{"compound": "monoclinic hafnia", "space_group": "P2_1/c", "system": "H-Ta pair (H_{i}–Ta_{Hf}), net spin moment: 0 μB for charge 0, 1 μB for charge -1", "method": "HSE", "remark": "the host also self-traps holes; such values missed their lab check", "emission width at 0 K (hole capture at charge -1) [eV]": 0.52}